Computed values

- Al2O3 on Si(001) with an interfacial SiO2 layer, model's 80 Si atoms bonded to four Si in the Si in a stack: PBEsol on HSE06 geometries (remark: atoms' shifts narrowly missed their lab check; one small model of the interface; the frozen core made Si's shifts 12% too large in test molecules) mean initial-state Si 2p binding-energy shift (relative to the mean line inside the Si) -0.04 eV, lowest initial-state Si 2p binding-energy shift (relative to the mean line inside the Si) -0.61 eV, highest initial-state Si 2p binding-energy shift (relative to the mean line inside the Si) 0.31 eV